Simulation summary

crystal, theory, energy depth of the first captured electron [eV], E_rel (first electron) [eV], Eb [eV]
complex of one Mg impurity and an adjacent vacancy (CN = 4 vacant site) in polar-phase HfO₂ with Δμ(O) = −3 eV, "r2SCAN (Freysoldt)", 1.71, 1.12, 1.21